Simulation summary

Ni(iPr-dad) adsorbed on Al-terminated NiAl(100) (iPr-dad: 1,4-diisopropyl-1,4-diazabutadiene) was studied in rev-vdW-DF2, where its adsorbate Ni–N bond length equals 1.96 Å.